Relaxed structures from a DFT study of interstitial O near the interface of Al2O3 on Ga-terminated GaAs(001)

They can include metastable forms and reference structures, such as a clean host or a free molecule. Learned potentials proposed many of the starting structures, and made any amorphous part.

A periodic cell (Al56As48Ga56H2O96), relaxed in r2SCAN:
258
Lattice="11.3358 0 0 0 11.3358 0 -0.0466 0.1965 31.2178" pbc="T T T"
O 9.3 3.476 0.095
O 1.966 4.411 0.114
Ga 8.598 8.514 0.188
Ga 0.038 11.263 0.224
Ga 2.523 8.922 0.325
Ga 5.219 0.437 0.549
Ga 2.596 3.084 1.119
As 6.843 7.127 1.253
As 9.918 4.498 1.414
As 1.282 7.188 1.435
As 9.858 10.03 1.648
As 6.959 1.466 1.835
As 4.058 10.089 1.788
As 1.208 1.357 1.864
As 4.437 4.433 1.956
Ga 8.291 5.853 2.796
Ga 5.714 8.561 2.9
Ga 11.162 3.005 3.037
Ga 2.715 5.94 3
Ga 11.273 8.573 3.011
Ga 8.481 0.029 3.141
Ga 2.715 0.102 3.296
Ga 5.689 2.925 3.341
As 1.361 4.388 4.411
As 9.816 7.124 4.366
As 4.214 7.261 4.424
As 9.815 1.565 4.505
As 7.129 4.441 4.52
As 7 9.975 4.482
As 4.191 1.509 4.627
As 1.296 9.951 4.557
Ga 11.242 0.109 5.913
Ga 2.743 2.98 5.938
Ga 5.597 5.797 5.871
Ga 11.255 5.781 5.853
Ga 2.786 8.591 5.931
Ga 8.45 8.551 5.863
Ga 5.628 0.061 5.969
Ga 8.452 2.976 5.96
As 1.337 1.516 7.332
As 7.029 1.534 7.344
As 4.193 4.388 7.318
As 9.89 4.366 7.343
As 1.343 7.176 7.314
As 7.016 7.18 7.323
As 9.838 10.002 7.304
As 4.189 10 7.362
Ga 8.451 0.094 8.737
Ga 2.774 5.786 8.744
Ga 11.275 8.614 8.746
Ga 2.766 0.095 8.764
Ga 5.592 2.947 8.754
Ga 11.265 2.927 8.767
Ga 8.436 5.759 8.75
Ga 5.615 8.592 8.772
As 1.368 4.348 10.132
As 4.193 1.51 10.165
As 9.856 1.489 10.184
As 7.021 4.343 10.188
As 4.178 7.199 10.187
As 9.845 7.194 10.154
As 1.359 10.012 10.202
As 7.045 10.026 10.154
Ga 11.297 5.775 11.531
Ga 5.636 0.092 11.577
Ga 11.286 0.102 11.636
Ga 2.751 2.925 11.556
Ga 8.408 2.872 11.611
Ga 5.609 5.793 11.6
Ga 8.438 8.611 11.593
Ga 2.777 8.601 11.664
As 4.153 4.347 12.938
As 9.902 4.319 12.905
As 1.38 1.54 13.035
As 1.332 7.132 13.033
As 6.988 7.257 13.026
As 4.258 10.043 13.029
As 9.877 9.981 13.036
As 6.995 1.462 13.084
Ga 8.489 5.761 14.227
Ga 2.886 0.168 14.427
Ga 5.492 2.947 14.395
Ga 11.28 2.986 14.431
Ga 2.785 5.707 14.436
Ga 11.312 8.594 14.487
Ga 8.434 11.318 14.489
Ga 5.549 8.612 14.588
As 7 4.441 15.563
As 9.875 1.492 15.792
As 9.838 7.044 15.804
As 1.592 9.966 15.769
As 1.372 4.311 15.946
As 4.011 7.191 15.89
As 4.125 1.645 15.986
As 7.086 9.956 16.083
Ga 8.218 2.888 16.886
Ga 0.233 0.19 16.963
Ga 5.628 5.813 17.038
Ga 5.81 0.394 17.24
Ga 0.167 5.971 17.303
Ga 8.21 8.012 17.334
Ga 2.388 2.72 17.616
Ga 2.66 8.577 17.7
O 6.991 1.779 17.885
O 6.675 7.148 17.949
O 0.913 7.669 17.888
H 5.034 4.74 18.018
O 1.299 1.229 18.181
O 8.7 3.692 18.446
O 11.18 10.398 18.409
O 4.326 8.388 18.65
O 4.787 11.23 18.706
O 9.433 7.992 18.845
Al 11.109 8.691 18.79
O 11.258 5.069 18.898
O 2.831 3.877 19.026
O 2.331 9.964 19.217
Al 7.541 2.428 19.508
Al 5.824 7.605 19.544
Al 1.131 11.279 19.551
Al 10.024 3.869 19.667
Al 4.032 9.733 19.814
Al 5.202 0.778 20.136
O 6.387 3.771 20.099
Al 4.408 4.029 20.107
Al 1.383 4.746 20.105
O 4.946 6.045 20.211
O 6.918 0.751 20.322
O 9.141 2.294 20.298
O 0.347 3.157 20.336
O 1.929 6.574 20.277
O 7.339 6.905 20.415
O 6.073 9.299 20.444
Al 8.879 7.679 20.568
O 0.009 8.586 20.56
O 4.354 2.222 20.719
O 9.034 4.906 20.844
O 10.901 11.267 20.754
Al 7.213 5.197 20.851
O 1.869 0.865 20.993
Al 3.503 6.657 21.076
O 8.747 9.37 21.078
O 3.848 8.42 21.184
Al 7.339 10.495 21.207
O 4.278 11.006 21.211
Al 9.743 1.111 21.347
O 3.152 4.657 21.317
Al 0.61 7.067 21.386
O 0.309 5.292 21.597
Al 10.417 9.778 21.555
Al 0.915 2.196 21.652
Al 3.382 1.188 21.868
O 9.895 7.136 22.017
O 8.566 0.246 22.236
Al 5.036 9.256 22.273
Al 10.001 5.25 22.357
O 10.789 1.815 22.609
O 6.768 5.206 22.583
O 2.218 2.694 22.794
O 6.485 10.319 22.846
O 3.581 6.544 22.964
O 1.073 7.672 22.999
Al 3.058 4.468 23.069
O 6.037 7.868 23.092
O 6.671 2.133 23.282
O 9.054 3.839 23.286
O 10.754 9.653 23.288
Al 5.413 6.184 23.441
O 4.008 0.848 23.508
Al 7.275 3.807 23.592
O 3.746 9.407 23.619
Al 7.623 0.365 23.754
O 4.675 4.381 23.753
Al 10.631 7.604 23.78
Al 2.655 7.934 23.802
Al 9.839 2.426 23.984
O 10.661 5.813 23.963
Al 7.126 8.88 24.142
O 1.518 0.651 24.248
Al 5.356 1.633 24.311
Al 0.416 10.63 24.401
O 1.977 4.43 24.485
Al 3.105 10.88 24.492
Al 1.545 2.543 24.587
O 8.771 7.845 24.629
O 8.23 10.239 24.618
O 8.697 1.449 24.84
O 11.163 3.046 24.931
O 1.766 9.634 24.994
O 6.363 0.46 25.231
O 5.347 6.279 25.21
O 6.964 4.209 25.27
Al 10.855 4.776 25.332
O 2.337 7.185 25.481
Al 9.484 9.385 25.468
O 4.748 2.638 25.59
Al 5.121 4.45 25.572
O 10.991 8.08 25.555
O 6.101 8.943 25.672
O 10.68 10.704 25.761
Al 2.154 5.461 25.928
O 3.943 11.36 26.025
O 9.408 5.205 26.222
Al 1.283 8.431 26.221
O 2.064 2.276 26.335
Al 7.756 0.95 26.399
Al 9.091 7.108 26.478
Al 5.932 7.353 26.458
Al 5.55 10.436 26.536
Al 3.723 1.696 26.612
O 3.594 4.803 26.598
O 0.594 5.181 26.682
Al 7.673 4.786 26.879
O 7.442 6.593 26.884
O 8.956 8.902 27.075
O 7.365 2.447 27.33
O 9.251 0.86 27.449
O 5.848 4.559 27.525
Al 10.578 11.119 27.457
O 6.861 11.152 27.572
Al 0.911 2.313 27.753
O 4.835 7.107 27.81
O 1.955 8.959 27.794
O 10.703 3.093 27.921
O 4.661 9.604 27.857
O 0.75 0.555 27.96
O 9.993 6.876 28.02
Al 10.39 5.073 28.077
Al 4.261 5.457 28.099
O 4.516 2.004 28.183
Al 9.01 2.497 28.287
Al 6.012 3 28.325
O 8.651 4.301 28.402
Al 3.414 8.018 28.431
O 10.931 9.795 28.559
O 2.665 6.319 28.687
Al 9.66 8.516 28.764
Al 1.353 10.396 28.881
O 1.95 2.948 29.034
Al 7.445 11.122 29.257
O 2.985 11.444 29.256
Al 4.385 10.338 29.376
Al 3.279 1.857 29.472
O 3.98 4.436 29.522
O 0.184 5.294 29.519
Al 1.985 4.836 29.611
O 8.249 1.406 29.697
O 8.313 9.621 29.711
O 3.587 8.857 30.035
O 6.382 3.297 30.067
O 5.795 11.14 30.136
H 10.788 0.994 30.289
O 9.883 7.724 30.485
O 1.189 10.189 30.681
Ga 4.929 3.965 30.981
Ga 10.98 6.267 31.019
O 4.026 2.097 31.067
Ga 7.837 2.591 31.071

A periodic cell (Al56As48Ga56H2O96), relaxed in r2SCAN:
258
Lattice="11.3358 0 0 0 11.3358 0 -0.0466 0.1965 31.2178" pbc="T T T"
Ga 7.934 2.514 0.083
Ga 8.585 8.663 0.173
O 9.598 3.229 0.319
O 1.674 4.074 0.256
Ga 2.61 8.813 0.317
Ga 0.154 11.239 0.303
Ga 5.242 0.483 0.498
Ga 2.867 2.963 1.031
As 6.822 7.278 1.269
As 10.002 4.505 1.474
As 1.284 7.195 1.529
As 4.377 4.674 1.713
As 4.1 10.092 1.726
As 9.872 10.083 1.686
As 1.302 1.384 1.899
As 6.92 1.448 1.909
Ga 8.266 5.845 2.754
Ga 5.677 8.639 2.959
Ga 11.273 3.039 3.069
Ga 2.736 5.855 3.051
Ga 11.259 8.598 3.051
Ga 8.467 0.071 3.188
Ga 5.684 3.108 3.169
Ga 2.745 0.068 3.282
As 9.779 7.143 4.361
As 4.173 7.3 4.443
As 4.192 1.618 4.519
As 9.835 1.619 4.496
As 1.365 4.415 4.501
As 7.086 4.515 4.502
As 7.001 10.01 4.526
As 1.3 9.972 4.578
Ga 11.242 0.149 5.908
Ga 5.613 0.166 5.918
Ga 2.755 2.986 5.947
Ga 8.432 3.016 5.923
Ga 11.224 5.814 5.866
Ga 5.564 5.86 5.875
Ga 8.435 8.566 5.884
Ga 2.776 8.622 5.956
As 1.333 1.542 7.342
As 7.023 1.582 7.335
As 4.193 4.413 7.323
As 9.852 4.4 7.342
As 1.325 7.205 7.327
As 6.998 7.209 7.343
As 9.837 10.032 7.3
As 4.182 10.076 7.337
Ga 8.44 0.124 8.72
Ga 2.76 5.805 8.738
Ga 2.756 0.125 8.768
Ga 5.589 2.983 8.755
Ga 11.245 2.957 8.752
Ga 8.413 5.785 8.762
Ga 11.265 8.645 8.75
Ga 5.597 8.651 8.752
As 1.35 4.372 10.129
As 7.034 10.06 10.149
As 4.185 1.541 10.167
As 9.842 1.516 10.178
As 7.008 4.369 10.204
As 4.164 7.235 10.171
As 9.831 7.221 10.157
As 1.35 10.038 10.207
Ga 2.735 2.948 11.549
Ga 11.281 5.798 11.526
Ga 5.623 0.118 11.572
Ga 11.272 0.127 11.627
Ga 8.397 2.893 11.61
Ga 5.589 5.826 11.591
Ga 8.422 8.637 11.585
Ga 2.765 8.62 11.657
As 9.889 4.338 12.906
As 4.136 4.373 12.934
As 1.366 1.56 13.032
As 1.318 7.15 13.03
As 6.976 7.279 13.024
As 9.864 10.002 13.032
As 4.248 10.06 13.024
As 6.984 1.481 13.084
Ga 8.475 5.78 14.223
Ga 2.869 0.179 14.416
Ga 5.477 2.966 14.382
Ga 11.265 3.001 14.426
Ga 2.761 5.72 14.43
Ga 11.296 8.608 14.478
Ga 8.421 11.333 14.483
Ga 5.54 8.63 14.578
As 6.988 4.452 15.56
As 9.864 1.503 15.791
As 9.831 7.054 15.807
As 1.576 9.978 15.763
As 1.355 4.32 15.946
As 4.003 7.199 15.88
As 4.114 1.652 15.974
As 7.082 9.962 16.077
Ga 8.207 2.897 16.879
Ga 0.213 0.192 16.962
Ga 5.618 5.822 17.029
Ga 5.798 0.394 17.217
Ga 0.155 5.975 17.311
Ga 8.209 8.021 17.335
Ga 2.379 2.714 17.587
Ga 2.653 8.566 17.663
O 6.979 1.778 17.879
O 6.671 7.153 17.946
O 0.907 7.671 17.894
H 5.028 4.759 18.028
O 1.286 1.231 18.179
O 11.163 10.402 18.419
O 8.693 3.689 18.451
O 4.312 8.373 18.651
O 4.781 11.213 18.689
Al 11.11 8.694 18.804
O 11.246 5.08 18.918
O 9.432 7.996 18.855
O 2.826 3.869 18.995
O 2.312 9.964 19.211
Al 7.54 2.419 19.492
Al 5.826 7.602 19.534
Al 1.119 11.28 19.541
Al 10.022 3.864 19.668
Al 4.007 9.728 19.791
Al 5.207 0.765 20.11
O 6.383 3.761 20.081
Al 4.391 4.02 20.074
Al 1.381 4.736 20.108
O 4.934 6.046 20.219
O 6.92 0.732 20.313
O 9.131 2.289 20.3
O 0.34 3.154 20.33
O 1.888 6.576 20.278
O 7.351 6.893 20.401
O 6.072 9.281 20.447
Al 8.893 7.667 20.576
O -0.012 8.579 20.584
O 4.354 2.208 20.699
Al 7.229 5.183 20.81
O 10.9 11.265 20.771
O 9.045 4.893 20.865
O 1.862 0.865 20.99
Al 3.475 6.671 21.033
O 8.743 9.344 21.117
O 3.821 8.426 21.175
Al 7.336 10.478 21.199
O 4.28 10.993 21.193
Al 9.738 1.11 21.347
O 3.101 4.634 21.267
Al 0.581 7.054 21.407
Al 0.902 2.191 21.647
Al 10.414 9.782 21.588
O 0.321 5.268 21.653
Al 3.386 1.165 21.834
O 9.903 7.113 22.05
O 8.568 0.224 22.221
Al 5.021 9.254 22.247
Al 10.002 5.24 22.394
O 6.754 5.186 22.532
O 10.775 1.838 22.61
O 2.177 2.708 22.802
O 6.474 10.302 22.843
O 3.555 6.516 22.914
Al 2.997 4.446 23.018
O 1.066 7.659 23.021
O 6.03 7.843 23.056
O 6.678 2.097 23.264
O 9.028 3.842 23.32
Al 5.387 6.151 23.34
O 10.771 9.659 23.321
O 3.995 0.829 23.479
Al 7.237 3.781 23.521
O 4.633 4.328 23.641
O 3.718 9.381 23.615
Al 7.661 0.323 23.75
Al 10.663 7.594 23.837
Al 2.663 7.882 23.788
Al 9.846 2.437 23.996
O 10.649 5.799 24.033
Al 7.142 8.84 24.087
O 1.501 0.658 24.261
Al 5.346 1.609 24.282
O 2.037 4.409 24.535
Al 0.399 10.633 24.47
Al 3.087 10.87 24.475
Al 1.537 2.541 24.596
O 8.248 10.167 24.567
O 8.785 7.787 24.681
O 8.76 1.374 24.82
O 11.159 3.061 24.966
O 5.247 6.243 25.101
O 1.778 9.688 25.089
O 6.42 0.469 25.211
O 6.821 4.202 25.169
Al 5.01 4.414 25.44
Al 10.853 4.781 25.415
O 4.686 2.617 25.546
O 2.33 7.165 25.471
Al 9.488 9.363 25.502
O 11.039 8.149 25.583
O 6.098 8.934 25.624
O 10.619 10.757 25.801
Al 2.225 5.44 25.967
O 3.983 11.354 25.974
O 9.387 5.122 26.348
Al 5.832 7.316 26.333
Al 1.348 8.436 26.272
Al 7.799 1.122 26.404
O 2.024 2.281 26.357
Al 5.631 10.489 26.383
Al 8.943 7.084 26.516
Al 3.692 1.7 26.614
Al 7.605 4.546 26.749
O 3.687 4.816 26.701
O 0.639 5.205 26.733
O 7.314 6.493 26.803
O 7.93 2.75 27.028
O 8.873 8.891 27.087
O 4.536 7.195 27.538
Al 10.55 11.08 27.52
O 6.62 11.465 27.619
O 9.053 0.6 27.702
Al 0.858 2.312 27.759
O 6.029 4.476 27.766
O 2.106 8.934 27.859
O 4.827 9.781 27.913
O 0.712 0.558 28.004
O 10.662 3.156 28.018
O 9.918 6.904 28.018
Al 10.368 5.164 28.137
O 4.327 1.663 28.232
Al 4.559 5.483 28.182
Al 8.991 2.635 28.441
Al 3.769 8.477 28.452
O 11.017 9.693 28.485
O 8.577 4.499 28.729
Al 9.64 8.551 28.775
Al 4.857 11.317 28.762
Al 1.4 10.35 28.923
O 1.91 2.888 29.066
Al 7.672 11.368 29.179
O 3.028 11.246 29.3
Al 6.883 4.795 29.362
O 3.279 5.372 29.441
O 0.186 5.419 29.543
Al 3.122 1.695 29.553
O 5.743 6.129 29.566
O 8.402 9.779 29.674
O 8.274 1.658 29.769
Al 1.74 4.567 29.818
O 5.991 11.405 30.106
O 3.646 8.083 30.211
H 10.902 0.856 30.282
O 9.819 7.768 30.482
O 1.228 10.058 30.699
O 6.654 3.879 30.761
Ga 4.469 6.341 30.853
O 3.885 1.955 31.083
Ga 10.948 6.371 31.125

A periodic cell (Al56As48Ga56H2O96, charge -1, net moment 1 μB), relaxed in r2SCAN:
258
Lattice="11.3358 0 0 0 11.3358 0 -0.0466 0.1965 31.2178" pbc="T T T"
O 1.9 4.34 0.111
Ga 8.708 8.687 0.129
Ga 8.063 2.669 0.191
Ga 2.567 8.806 0.222
Ga 0.154 11.28 0.282
Ga 5.253 0.488 0.474
Ga 2.836 3.039 0.914
As 9.738 4.284 1.296
As 7.087 7.341 1.446
As 1.241 7.16 1.476
As 4.077 10.075 1.682
As 9.917 10.081 1.713
As 1.329 1.432 1.84
As 6.954 1.43 1.892
As 4.396 4.466 2.024
Ga 8.421 5.744 2.835
Ga 11.157 2.991 2.939
Ga 2.678 5.88 3.023
Ga 5.598 8.636 2.965
Ga 11.286 8.555 3.035
Ga 8.463 0.034 3.183
Ga 2.755 0.076 3.231
Ga 5.714 2.944 3.336
As 1.301 4.362 4.414
As 9.821 7.132 4.406
As 4.163 7.252 4.448
As 9.84 1.574 4.494
As 7.138 4.448 4.547
As 1.32 9.967 4.547
As 6.995 9.967 4.525
As 4.187 1.516 4.605
Ga 11.256 0.116 5.895
Ga 2.716 2.965 5.909
Ga 5.588 5.816 5.869
Ga 11.254 5.768 5.869
Ga 8.434 8.535 5.889
Ga 2.78 8.611 5.944
Ga 5.616 0.089 5.97
Ga 8.474 2.973 5.957
As 1.333 1.515 7.343
As 7.037 1.542 7.348
As 4.179 4.381 7.298
As 1.34 7.181 7.323
As 9.844 10.007 7.296
As 9.884 4.368 7.366
As 7.001 7.176 7.351
As 4.186 10.018 7.374
Ga 8.454 0.095 8.73
Ga 5.585 2.955 8.74
Ga 2.776 5.785 8.735
Ga 11.271 8.617 8.743
Ga 2.761 0.102 8.771
Ga 11.265 2.927 8.772
Ga 8.426 5.756 8.764
Ga 5.606 8.605 8.778
As 1.367 4.354 10.135
As 4.191 1.52 10.167
As 9.851 1.491 10.19
As 7.009 4.343 10.197
As 4.17 7.203 10.191
As 9.839 7.2 10.159
As 1.352 10.015 10.208
As 7.045 10.034 10.157
Ga 11.293 5.781 11.529
Ga 5.634 0.101 11.575
Ga 11.282 0.106 11.637
Ga 2.749 2.931 11.555
Ga 8.402 2.875 11.612
Ga 5.602 5.8 11.601
Ga 8.434 8.618 11.593
Ga 2.768 8.603 11.664
As 9.896 4.325 12.907
As 4.145 4.356 12.941
As 1.375 1.547 13.036
As 1.322 7.136 13.039
As 6.985 7.264 13.027
As 4.253 10.049 13.025
As 9.873 9.986 13.042
As 6.991 1.467 13.089
Ga 8.487 5.771 14.23
Ga 2.882 0.174 14.422
Ga 5.488 2.957 14.391
Ga 11.276 2.995 14.432
Ga 2.775 5.712 14.437
Ga 11.302 8.595 14.494
Ga 8.432 11.324 14.49
Ga 5.544 8.619 14.58
As 6.993 4.453 15.563
As 9.871 1.5 15.795
As 9.832 7.046 15.821
As 1.582 9.978 15.767
As 4.001 7.203 15.88
As 4.119 1.655 15.977
As 1.361 4.321 15.954
As 7.086 9.959 16.077
Ga 8.221 2.907 16.884
Ga 0.226 0.197 16.97
Ga 5.618 5.831 17.03
Ga 5.814 0.406 17.211
Ga 0.163 5.979 17.329
Ga 8.205 8.021 17.349
Ga 2.383 2.727 17.613
Ga 2.64 8.59 17.687
O 6.992 1.789 17.872
O 0.899 7.685 17.898
H 5.03 4.772 18.02
O 6.662 7.16 17.951
O 1.289 1.24 18.187
O 8.703 3.708 18.447
O 11.17 10.405 18.415
O 4.309 8.387 18.628
O 4.786 11.24 18.67
Al 11.105 8.703 18.822
O 11.255 5.081 18.927
O 9.425 8.005 18.863
O 2.835 3.886 19.004
O 2.322 9.985 19.212
Al 7.538 2.429 19.496
Al 5.81 7.609 19.55
Al 1.112 11.292 19.562
Al 10.032 3.864 19.674
Al 4.033 9.743 19.781
Al 5.203 0.791 20.098
O 6.386 3.772 20.087
Al 4.364 4.048 20.126
Al 1.379 4.754 20.152
O 4.896 6.04 20.239
O 6.915 0.756 20.307
O 9.137 2.288 20.281
O 1.86 6.613 20.292
O 0.34 3.164 20.353
O 7.336 6.89 20.398
O 6.086 9.305 20.401
Al 8.871 7.683 20.584
O -0.011 8.606 20.595
O 4.343 2.227 20.701
Al 7.245 5.18 20.82
O 10.89 11.269 20.757
O 9.05 4.888 20.86
O 1.845 0.889 21.007
Al 3.442 6.697 21.057
O 3.86 8.437 21.145
O 8.733 9.359 21.121
Al 7.324 10.495 21.201
O 4.276 11.007 21.156
Al 9.737 1.117 21.343
O 3.03 4.655 21.288
Al 0.553 7.072 21.434
Al 10.403 9.8 21.601
Al 0.899 2.221 21.693
O 0.31 5.279 21.67
Al 3.382 1.162 21.819
O 9.897 7.121 22.025
O 8.565 0.238 22.223
Al 5.008 9.256 22.274
Al 9.985 5.244 22.398
O 6.796 5.203 22.541
O 10.762 1.823 22.612
O 2.148 2.761 22.847
O 6.461 10.32 22.834
O 3.517 6.558 22.921
O 6.048 7.86 23.019
Al 2.928 4.526 23.078
O 1.036 7.658 23.05
O 6.681 2.079 23.243
O 9.022 3.823 23.31
Al 5.385 6.181 23.302
O 10.765 9.698 23.325
O 3.989 0.779 23.428
Al 7.236 3.766 23.514
O 4.633 4.379 23.507
O 3.716 9.364 23.615
Al 7.677 0.341 23.77
Al 10.639 7.604 23.853
Al 2.62 7.883 23.878
Al 9.852 2.43 24.003
O 10.598 5.807 24.026
Al 7.158 8.839 24.088
Al 5.344 1.532 24.231
O 1.518 0.67 24.287
Al 0.4 10.661 24.479
Al 3.075 10.861 24.468
O 8.808 7.821 24.637
O 8.255 10.181 24.56
Al 1.571 2.617 24.655
O 2.08 4.453 24.668
O 8.75 1.407 24.861
O 11.166 3.066 24.938
O 1.759 9.644 25.024
O 5.259 6.259 25.057
O 6.432 0.476 25.217
O 6.775 4.159 25.165
Al 4.97 4.395 25.271
O 4.638 2.591 25.391
Al 10.816 4.767 25.392
Al 9.492 9.391 25.512
O 2.332 7.154 25.554
O 11.016 8.15 25.596
O 6.107 8.93 25.607
O 10.626 10.783 25.824
O 3.999 11.362 25.935
O 9.335 5.087 26.327
Al 5.856 7.296 26.328
Al 1.333 8.44 26.287
O 2.045 2.274 26.39
Al 2.25 5.469 26.368
Al 5.651 10.487 26.382
Al 7.783 1.179 26.453
Al 9.01 7.077 26.481
Al 3.728 1.721 26.574
O 3.869 4.665 26.6
Al 7.549 4.608 26.715
O 0.509 5.157 26.732
O 7.374 6.526 26.69
O 7.884 2.814 27.119
O 8.886 8.889 27.086
Al 10.568 11.119 27.554
O 6.678 11.464 27.619
O 4.73 7.174 27.673
O 9.073 0.671 27.767
Al 0.918 2.335 27.818
O 2.123 9.061 27.765
O 4.825 9.802 27.866
O 10.701 3.112 28.009
O 6.177 4.775 27.979
O 9.96 6.893 27.989
O 0.724 0.585 28.055
Al 10.492 5.155 28.121
Al 4.388 5.427 28.136
O 4.441 1.691 28.165
O 2.515 5.845 28.177
Al 3.747 8.462 28.394
Al 9.039 2.673 28.471
O 11.036 9.708 28.482
Al 9.694 8.535 28.744
Al 4.855 11.31 28.756
O 8.802 4.499 28.914
Al 1.473 10.403 28.906
O 2.009 2.979 29.046
Al 7.716 11.431 29.21
O 3.064 11.377 29.29
Al 7.178 5.019 29.426
Al 3.259 1.838 29.499
Al 2.053 4.835 29.611
O 0.232 5.386 29.556
O 8.456 9.827 29.695
O 4.028 4.789 29.768
O 8.368 1.751 29.886
O 3.487 8.378 30.077
O 6.021 11.448 30.088
H 10.79 0.96 30.362
O 6.462 6.344 30.351
O 9.855 7.733 30.46
O 6.65 3.823 30.65
O 1.209 10.166 30.688
O 3.952 2.009 31.088
Ga 5.262 5.118 31.101
Ga 10.929 6.212 31.081
